First-principles data

With r2SCAN meta-GGA, we obtain for orthorhombic Sr(OH)F (space group Pmn21) a volume of 15 Å³ per atom.

Calculations on LuPt2Au (space group P4/mmm) with DFT (PBEsol) yield a phonon-limited resistivity at 300 K of 14 μΩ cm.